{"compound": "U-Ir-In compound U2Ir2In", "space_group": "#127", "method": "HSE06 hybrid DFT", "remark": "doubtful: it includes the strain energy of another functional's geometry", "formation energy [eV/atom]": -0.80}
{"compound": "barium ruthenium vanadium oxide (BaRuV2O8)", "space_group": "#164", "method": "DFT (PBEsol)", "formation energy [eV/atom]": -2.23}
{"compound": "Pb8Sn2Se6TeS3", "space_group": "#6", "method": "PET-OMAD-S (machine-learned potential)", "formation energy [eV/atom]": -0.49}
{"compound": "Pt3TeSe2S3", "space_group": "#8", "method": "PET-OMat-S (machine-learned potential)", "remark": "doubtful: it includes the strain energy of another functional's geometry", "formation energy [eV/atom]": -0.36}
{"compound": "nickel tantalum fluoride (NiTa2F12)", "space_group": "#2", "system": "sheet, 1 layer thick", "method": "rVV10", "formation energy [eV/atom]": -3.03}
{"compound": "Be2SeTe", "space_group": "I-42d", "method": "PET-MAD-S 1.6 (machine-learned potential)", "formation energy [eV/atom]": -0.68}
{"compound": "SrSbO3", "space_group": "#146", "method": "MACE-MPA-0+D3(BJ) (machine-learned potential)", "formation energy [eV/atom]": -2.25}
{"compound": "Ag2ZnGeSe3Te", "space_group": "#38", "method": "PET-OMAD-S (machine-learned potential)", "formation energy [eV/atom]": -0.19}
{"compound": "La-Au-Al-Ga compound La3Au3Al5Ga", "space_group": "#8", "method": "r2SCAN meta-GGA", "formation energy [eV/atom]": -0.68}
{"compound": "magnesium scandium tin silicide (Mg2Sc4Sn3Si)", "space_group": "#38", "method": "PET-OMat-S (machine-learned potential)", "formation energy [eV/atom]": -0.52}
{"compound": "Mg8Sb3AsN2", "space_group": "#38", "method": "HSE06 hybrid DFT", "remark": "doubtful: it includes the strain energy of another functional's geometry", "formation energy [eV/atom]": -0.55}
{"compound": "Y-Au-Al compound Y5Au4Al", "space_group": "#123", "method": "r2SCAN+SOC", "formation energy [eV/atom]": -0.86}
{"compound": "La4Bi3Te", "space_group": "I4/mmm", "method": "HSE06 hybrid DFT", "formation energy [eV/atom]": -1.47}
{"compound": "MgHgZn2Te4", "space_group": "I-42m", "method": "DFT-LDA", "remark": "doubtful: it includes the strain energy of another functional's geometry", "formation energy [eV/atom]": -0.41}
{"compound": "niobium iron phosphide (NbFeP)", "space_group": "#62", "method": "r2SCAN meta-GGA", "remark": "doubtful: it includes the strain energy of another functional's geometry", "formation energy [eV/atom]": -0.77}
{"compound": "ullmannite-type IrSbS", "method": "DFT (PBEsol)", "formation energy [eV/atom]": -0.54}
{"compound": "Nb-W-Mo compound Nb3W3Mo2", "space_group": "#71", "method": "optPBE-vdW", "remark": "doubtful: it includes the strain energy of another functional's geometry", "formation energy [eV/atom]": -0.09}
{"compound": "potassium sodium vanadium selenide (KNa2VSe4)", "space_group": "#121", "method": "BEEF-vdW", "remark": "doubtful: it includes the strain energy of another functional's geometry", "formation energy [eV/atom]": -0.97}
{"compound": "Ag-Cu compound Ag3Cu7", "space_group": "#166", "method": "r2SCAN+SOC", "remark": "doubtful: it includes the strain energy of another functional's geometry", "formation energy [eV/atom]": 0.10}
{"compound": "rhodium sulfide (Rh3S8)", "space_group": "#148", "method": "r2SCAN meta-GGA", "formation energy [eV/atom]": -0.51}
{"compound": "Rh2As2TeSe", "space_group": "#4", "method": "r2SCAN+D3(BJ)+SOC", "formation energy [eV/atom]": -0.61}
{"compound": "strontium tellurate", "space_group": "#60", "method": "r2SCAN+D3(BJ)-ATM", "formation energy [eV/atom]": -2.00}
{"compound": "YSc3Te8", "space_group": "C2", "method": "DFT (PBEsol)", "formation energy [eV/atom]": -1.07}
{"compound": "SrPd2Al", "space_group": "P63/mmc", "method": "DFT (PBEsol)", "formation energy [eV/atom]": -0.72}